First-principles data

[r2SCAN meta-GGA] Cd2Zn2Se3Te (space group Cm), (010) surface, 4.2 Å film: IP = 6.05 eV
[r2SCAN+D3(BJ)] ordered In₀.₅Ga₀.₅Se (space group R3m, rhombohedral), 2D slab, 2-layer-thick film (remark: doubtful): IP = 5.59 eV
[PBE+D3(BJ)] ordered W₀.₅Mo₀.₅Se₂ (space group Pmma, orthorhombic), 2D slab, 1L: IP = 5.18 eV
[PBE0@PBE] ZrPI, 2D slab (remark: doubtful): IP = 7.17 eV
[r2SCAN meta-GGA] Pb₃SSe₂ (space group P3̄m1, trigonal), (112̄0) facet, slab thickness = 6.5 Å: IP = 4.40 eV
[PBE+rVV10L] indium(III) nitride (space group F4̄3m, cubic), (110) facet, slab thickness = 5.4 Å: IP = 5.13 eV
[r2SCAN meta-GGA] GaAlNAs (space group P3m1), (11-20) surface, 7.0 Å film: IP = 5.09 eV
[HSE06 hybrid DFT] β-InGaO₃, (100) facet, slab thickness = 12.7 Å: IP = 7.80 eV
[rev-vdW-DF2] calcium chloride (space group Fm3̄m, cubic), (110) facet, slab thickness = 7.0 Å: IP = 6.06 eV
[GGA-PBE] GaAl₂P₃ (space group Imm2, orthorhombic), (010) facet, slab thickness = 11.6 Å: IP = 5.47 eV
[HSE06@PBE] rocksalt strontium sulphide, (001) facet, slab thickness = 14.9 Å: IP = 5.26 eV
[PW91] In₂AlP₃ (space group Imm2, orthorhombic), (010) facet, slab thickness = 18.2 Å: IP = 5.32 eV
[HSE06@PBE] InGaPAs (space group P3m1), (11-20) surface, 8.3 Å film: IP = 5.63 eV
[DFT-LDA] HfZrO4 (space group P21/c), (001) surface, 5.4 Å film: IP = 7.03 eV
[PBE0@PBE] CsCNS (space group Pnma), (100) surface, 4.0 Å film: IP = 6.96 eV
[GGA-PBE] AgTlSe (space group Pnma, orthorhombic), (010) facet, slab thickness = 7.0 Å: IP = 4.74 eV